| Compound | Symmetry | Case | Functional | Remark | Result |
|---|---|---|---|---|---|
| AgGaGeSe₄ | No. 82 | holes in the valence band | r2SCAN+SOC | - | Seebeck coefficient at 900 K and a carrier concentration of 1e+18 cm⁻³ 803 μV K⁻¹; Seebeck coefficient at 900 K and a carrier concentration of 1e+19 cm⁻³ 604 μV K⁻¹; Seebeck coefficient at 900 K and a carrier concentration of 1e+20 cm⁻³ 406 μV K⁻¹; Seebeck coefficient at 900 K and a carrier concentration of 1e+21 cm⁻³ 208 μV K⁻¹ |
| Cu₄TiS₄ | No. 121 | holes in the valence band | r2SCAN+SOC | - | peak relaxation-time-normalized power factor at 300 K 20 ×10¹⁰ W/(m K² s); peak relaxation-time-normalized power factor at 600 K 38 ×10¹⁰ W/(m K² s); peak relaxation-time-normalized power factor at 900 K 43 ×10¹⁰ W/(m K² s) |
| Ti2FeNiSb2 | R3m | - | r²SCAN | - | powder SHG coefficient 114 pm/V; maximum second-order NLO coefficient d for co-polarized fundamental and SH waves 197 pm/V; nonlinear optical Miller delta δM 0.016 pm/V |
| Na₃SnSi₃O₉F | No. 12 | temp. 300 K | r²SCAN | - | third-order anharmonic force in classically sampled thermal configurations as a percent of the harmonic force 15; Γ_4ph as a percentage of Γ_total for heat-carrying phonons 23; wave-like tunneling share of κL in percent 23 |
| BaCuP | P63/mmc | holes | r2SCAN+SOC | The undoped crystal's own electrons and holes change the coefficient by 10 μV/K or more up to 10²⁰ per cm³ at 300 K, up to 10²¹ at 600 K and up to 10²¹ at 900 K, and the second set's often at heavier doping and lower temperature too. Those values, of which some even have their sign reversed, hang on the overlap, and on giving electrons and holes the same relaxation time. r2SCAN can close a real gap. HSE06 gives these bands no gap | Seebeck coefficient at 600 K and a carrier concentration of 1e+18 cm⁻³ 0 μV K⁻¹; Seebeck coefficient at 600 K and a carrier concentration of 1e+19 cm⁻³ 0 μV K⁻¹; Seebeck coefficient at 600 K and a carrier concentration of 1e+20 cm⁻³ 5 μV K⁻¹; Seebeck coefficient at 600 K and a carrier concentration of 1e+21 cm⁻³ 39 μV K⁻¹ |
| BaCa₂V₂O₈ | No. 148 | temp. 300 K | r²SCAN | - | κL along a 2.0 W/m-K; b-axis lattice thermal conductivity 2.0 W/m-K; lattice thermal conductivity along the c axis 2.4 W/m-K |
| BaSrMgSbP | No. 36 | - | r²SCAN | - | powder SHG coefficient 12.9 pm/V; maximum second-order NLO coefficient d for co-polarized fundamental and SH waves 30.7 pm/V; nonlinear optical Miller delta δM 0.038 pm/V |
| corundum-type Mg₄Ta₂O₉ | No. 165 | - | r²SCAN | - | one-dimensional root-mean-square displacement of oxygen at 0 K 5.2 pm; one-dimensional root-mean-square displacement of oxygen at 300 K 7.1 pm; one-dimensional root-mean-square displacement of magnesium at 0 K 5.0 pm; one-dimensional root-mean-square displacement of magnesium at 300 K 7.2 pm; one-dimensional root-mean-square displacement of tantalum at 0 K 2.7 pm; one-dimensional root-mean-square displacement of tantalum at 300 K 5.6 pm |